Within DFT-r2SCAN, Cu8Sb (I4/mmm, No. 139) is found to have an interband part of Im ε(ω) at a photon energy of 3 eV of 8.9 and an interband part of Im ε(ω) at a photon energy of 5 eV of 6.7.

La2YAg6 (P6/mmm) was studied in DFT-r2SCAN, where its interband part of Im ε(ω) at a photon energy of 0.5 eV equals 62, its interband part of Im ε(ω) at a photon energy of 0.75 eV equals 48, its interband part of Im ε(ω) at a photon energy of 1 eV equals 39, its interband part of Im ε(ω) at a photon energy of 1.25 eV equals 33, its interband part of Im ε(ω) at a photon energy of 1.5 eV equals 22 and its interband part of Im ε(ω) at a photon energy of 2 eV equals 8.4.

Within DFT-r2SCAN, Sn2Au2Sr (P4/nmm, No. 129) is found to have an interband part of Im ε(ω) at a photon energy of 3 eV of 12 and an interband part of Im ε(ω) at a photon energy of 5 eV of 5.4.

SnAu3Ca4 (Pmm2, No. 25) was studied in DFT-r2SCAN, where its interband part of Im ε(ω) at a photon energy of 0.5 eV equals 45, its interband part of Im ε(ω) at a photon energy of 0.75 eV equals 37, its interband part of Im ε(ω) at a photon energy of 1 eV equals 28, its interband part of Im ε(ω) at a photon energy of 1.25 eV equals 20, its interband part of Im ε(ω) at a photon energy of 1.5 eV equals 13 and its interband part of Im ε(ω) at a photon energy of 2 eV equals 11.

GaZn2Ag2 (P4/mbm, No. 127) was studied in DFT-r2SCAN, where its interband part of Im ε(ω) at a photon energy of 3 eV equals 7.1 and its interband part of Im ε(ω) at a photon energy of 5 eV equals 2.5.

Ni2Ti2GeSb (I-42d, No. 122) was studied in DFT-r2SCAN, where its interband part of Im ε(ω) at a photon energy of 3 eV equals 20 and its interband part of Im ε(ω) at a photon energy of 5 eV equals 8.8.

Within DFT-r2SCAN, CuPd14W (P4/mmm, No. 123) is found to have an interband part of Im ε(ω) at a photon energy of 3 eV of 14 and an interband part of Im ε(ω) at a photon energy of 5 eV of 5.6.

Within r2SCAN+rVV10, InCa2SrO (P4/mmm, No. 123) is found to have an interband part of Im ε(ω) at a photon energy of 3 eV of 9.1 and an interband part of Im ε(ω) at a photon energy of 5 eV of 3.9.

Pd7La3As4 (C2/m, No. 12) was studied in DFT-r2SCAN, where its interband part of Im ε(ω) at a photon energy of 0.5 eV equals 41, its interband part of Im ε(ω) at a photon energy of 0.75 eV equals 27, its interband part of Im ε(ω) at a photon energy of 1 eV equals 25, its interband part of Im ε(ω) at a photon energy of 1.25 eV equals 21, its interband part of Im ε(ω) at a photon energy of 1.5 eV equals 17 and its interband part of Im ε(ω) at a photon energy of 2 eV equals 17.

Within DFT-r2SCAN, AlAuLi (P63/mmc, No. 194) is found to have an interband part of Im ε(ω) at a photon energy of 3 eV of 7.7 and an interband part of Im ε(ω) at a photon energy of 5 eV of 3.7.

Mn2TiB4 (Immm, No. 71) was studied in DFT-r2SCAN, where its interband part of Im ε(ω) at a photon energy of 3 eV equals 14 and its interband part of Im ε(ω) at a photon energy of 5 eV equals 9.1.

Zn6PtMg2 (P-3m1, No. 164) was studied in DFT-r2SCAN, where its interband part of Im ε(ω) at a photon energy of 0.5 eV equals 141, its interband part of Im ε(ω) at a photon energy of 0.75 eV equals 88, its interband part of Im ε(ω) at a photon energy of 1 eV equals 58, its interband part of Im ε(ω) at a photon energy of 1.25 eV equals 38, its interband part of Im ε(ω) at a photon energy of 1.5 eV equals 25 and its interband part of Im ε(ω) at a photon energy of 2 eV equals 16.

Within DFT-r2SCAN, Rh4Zn3Ga (I4/mmm) is found to have an interband part of Im ε(ω) at a photon energy of 3 eV of 12 and an interband part of Im ε(ω) at a photon energy of 5 eV of 3.9.

MgRh2Ga2 (P4/mbm) was studied in DFT-r2SCAN, where its interband part of Im ε(ω) at a photon energy of 3 eV equals 9.1 and its interband part of Im ε(ω) at a photon energy of 5 eV equals 9.5.

Within DFT-r2SCAN, CaPtAu2Ga4 (R-3m) is found to have an interband part of Im ε(ω) at a photon energy of 0.5 eV of 40, an interband part of Im ε(ω) at a photon energy of 0.75 eV of 23, an interband part of Im ε(ω) at a photon energy of 1 eV of 24, an interband part of Im ε(ω) at a photon energy of 1.25 eV of 34, an interband part of Im ε(ω) at a photon energy of 1.5 eV of 25 and an interband part of Im ε(ω) at a photon energy of 2 eV of 25.

CuNi4Co (P4/mmm, No. 123) was studied in DFT-r2SCAN, where its interband part of Im ε(ω) at a photon energy of 3 eV equals 12 and its interband part of Im ε(ω) at a photon energy of 5 eV equals 4.2.

ZnMg (Pmma, No. 51) was studied in DFT-r2SCAN, where its interband part of Im ε(ω) at a photon energy of 0.5 eV equals 36, its interband part of Im ε(ω) at a photon energy of 0.75 eV equals 45, its interband part of Im ε(ω) at a photon energy of 1 eV equals 87, its interband part of Im ε(ω) at a photon energy of 1.25 eV equals 67, its interband part of Im ε(ω) at a photon energy of 1.5 eV equals 54 and its interband part of Im ε(ω) at a photon energy of 2 eV equals 19.

Within DFT-r2SCAN, Sc2Ag3In3 (Pmmm) is found to have an interband part of Im ε(ω) at a photon energy of 3 eV of 11 and an interband part of Im ε(ω) at a photon energy of 5 eV of 7.1.

Within DFT-r2SCAN, PbCuPr (P63/mmc, No. 194) is found to have an interband part of Im ε(ω) at a photon energy of 3 eV of 14 and an interband part of Im ε(ω) at a photon energy of 5 eV of 9.4.

Within DFT-r2SCAN, In2Ti5C3 (R-3m, No. 166) is found to have an interband part of Im ε(ω) at a photon energy of 0.5 eV of 37, an interband part of Im ε(ω) at a photon energy of 0.75 eV of 28, an interband part of Im ε(ω) at a photon energy of 1 eV of 24, an interband part of Im ε(ω) at a photon energy of 1.25 eV of 19, an interband part of Im ε(ω) at a photon energy of 1.5 eV of 18 and an interband part of Im ε(ω) at a photon energy of 2 eV of 20.

GaFe2Sc (Pmma, No. 51) was studied in DFT-r2SCAN, where its interband part of Im ε(ω) at a photon energy of 3 eV equals 14 and its interband part of Im ε(ω) at a photon energy of 5 eV equals 7.2.

Within DFT-r2SCAN, Ga3Ru4Cr (I4/mmm, No. 139) is found to have an interband part of Im ε(ω) at a photon energy of 3 eV of 17 and an interband part of Im ε(ω) at a photon energy of 5 eV of 7.9.

GaTaMn2 (Fm-3m, No. 225) was studied in DFT-r2SCAN, where its interband part of Im ε(ω) at a photon energy of 0.5 eV equals 23, its interband part of Im ε(ω) at a photon energy of 0.75 eV equals 23, its interband part of Im ε(ω) at a photon energy of 1 eV equals 36, its interband part of Im ε(ω) at a photon energy of 1.25 eV equals 34, its interband part of Im ε(ω) at a photon energy of 1.5 eV equals 29 and its interband part of Im ε(ω) at a photon energy of 2 eV equals 18.

KCd4As3 (R-3m) was studied in r2SCAN+rVV10, where its interband part of Im ε(ω) at a photon energy of 3 eV equals 17 and its interband part of Im ε(ω) at a photon energy of 5 eV equals 7.2.

Within DFT-r2SCAN, Cu4BaAs2 (R-3m, No. 166) is found to have an interband part of Im ε(ω) at a photon energy of 0.5 eV of 10, an interband part of Im ε(ω) at a photon energy of 0.75 eV of 8.6, an interband part of Im ε(ω) at a photon energy of 1 eV of 9.0, an interband part of Im ε(ω) at a photon energy of 1.25 eV of 9.0, an interband part of Im ε(ω) at a photon energy of 1.5 eV of 15 and an interband part of Im ε(ω) at a photon energy of 2 eV of 18.

Within DFT-r2SCAN, Pd2RhCr (P4/mmm, No. 123) is found to have an interband part of Im ε(ω) at a photon energy of 0.5 eV of 143, an interband part of Im ε(ω) at a photon energy of 0.75 eV of 75, an interband part of Im ε(ω) at a photon energy of 1 eV of 49, an interband part of Im ε(ω) at a photon energy of 1.25 eV of 33, an interband part of Im ε(ω) at a photon energy of 1.5 eV of 27 and an interband part of Im ε(ω) at a photon energy of 2 eV of 16.

Within DFT-r2SCAN, ZnCu2La (Pnma, No. 62) is found to have an interband part of Im ε(ω) at a photon energy of 3 eV of 10 and an interband part of Im ε(ω) at a photon energy of 5 eV of 6.5.

Rh3La4 (R-3m, No. 166) was studied in DFT-r2SCAN, where its interband part of Im ε(ω) at a photon energy of 0.5 eV equals 56, its interband part of Im ε(ω) at a photon energy of 0.75 eV equals 37, its interband part of Im ε(ω) at a photon energy of 1 eV equals 34, its interband part of Im ε(ω) at a photon energy of 1.25 eV equals 29, its interband part of Im ε(ω) at a photon energy of 1.5 eV equals 23 and its interband part of Im ε(ω) at a photon energy of 2 eV equals 17.

Within DFT-r2SCAN, LiBa2Pb6 (Fm-3m) is found to have an interband part of Im ε(ω) at a photon energy of 0.5 eV of 29, an interband part of Im ε(ω) at a photon energy of 0.75 eV of 58, an interband part of Im ε(ω) at a photon energy of 1 eV of 50, an interband part of Im ε(ω) at a photon energy of 1.25 eV of 39, an interband part of Im ε(ω) at a photon energy of 1.5 eV of 35 and an interband part of Im ε(ω) at a photon energy of 2 eV of 29.

ScY4Se5 (I4/m, No. 87) was studied in DFT-r2SCAN, where its interband part of Im ε(ω) at a photon energy of 3 eV equals 1.2 and its interband part of Im ε(ω) at a photon energy of 5 eV equals 6.4.

Within DFT-r2SCAN, TbCoSi3 (I4mm) is found to have an interband part of Im ε(ω) at a photon energy of 3 eV of 17 and an interband part of Im ε(ω) at a photon energy of 5 eV of 12.

YPd2Sn (P21/m) was studied in DFT-r2SCAN, where its interband part of Im ε(ω) at a photon energy of 3 eV equals 7.6 and its interband part of Im ε(ω) at a photon energy of 5 eV equals 9.4.